Task: estimate the DFT-LDA result for Ba1 Cu2 Sn2 in C2/m, No. 12 (compare: mixture).
Answer: volume in LDA 22.39 Å³ per atom and formation energy in LDA -0.387 eV per atom